According to RPA on r²SCAN's orbitals, an added silver atom in amorphous silicon oxycarbide with 9% C and no H (charge state +1, averaged over cells) (remark: not checked against measurements; the glass is a bond-switching model; from 1 of 3 cells) has a change from r2SCAN in the barrier to migrate 10 Å from its lowest site of -0.03 eV.